Simulation summary

Compound, Case, Functional, Remark, Initial-state Zn 1s core-level binding energy shift relative to the Zn average in the defect-free film [eV], Initial-state chemical shift of the Zn 1s XPS binding energy from the same atom's defect-free value [eV]
low-density amorphous structure of InGaZnO₄ at 5.24 grams per cubic centimetre, "Zn atom (bonded to 4 O; 2.97 Å from the defect) at interstitial H (charge -1; as a hydroxyl; nearest metals Zn at 2.5 Å, Ga at 2.5 Å, In at 2.6 Å, In at 2.7 Å and Zn at 3.0 Å)", DFT-r2SCAN, "not checked against measurements; a learned potential made the glass; metals trap two of the electrons, and in HSE06 such forms are almost never as stable as charge +1; includes a lasting rearrangement of the glass; without the cell's charged background, about 0.2 eV higher per unit of positive charge; with the core hole its sign may differ", -0.03, 0.12